| crystal | case | functional | remark | result |
|---|---|---|---|---|
| gaseous tricarbonyl(nitrosyl)cobalt (Co(CO)3(NO)) | Co atom (bonded to N and 3 C), isolated-molecule calculation | HSE06 ΔSCF on r2SCAN+rVV10 geometries | its calibration, in a metal, may not carry over; less sure for a transition metal in a compound | core-level Co 2p3/2 binding energy (from the vacuum level, calibrated to one measured line) 787.56 eV |
| InGaZnO₄ quenched into the amorphous state at 270 K ps⁻¹ | In atom (neighbours O at 2.02, 2.03, 2.04 and 2.06 Å; nearest metal In at 3.14 Å; 2.27 Å from the defect) at an O vacancy (charge +2; the missing O was bonded to 2 In, 1 Ga and 1 Zn; nearest metals In at 2.3 Å, Zn at 2.5 Å, In at 3.0 Å, Ga at 3.3 Å and Ga at 3.4 Å) | LAK ΔSCF on r2SCAN geometries | not checked against measurements; a learned potential made the glass; includes a lasting rearrangement of the glass; without the cell's charged background, about 0.2 eV higher per unit of positive charge | core-level In 3d binding-energy shift (relative to its element's mean in the defect-free film) 0.59 eV |
| gaseous Si5H12 | name: neopentasilane | ωB97M-V//ωB97X-D3(BJ) | - | change in the cation's energy on relaxing from the neutral's geometry -0.92 eV |
| alpha-quartz silicon(IV) oxide | C_{Si}–Kᵢ center, charge +1, C1 symmetry, local vibrational mode: the 3rd highest of 4, in a phonon gap | r²SCAN | may depend on the cell's size and k-points | share of the mode's kinetic energy (on an O 1.43 Å from the defect's C, the lower in share of 2 such) 0.04; angle of the motion from the c axis (for the defect's C) 36 degrees |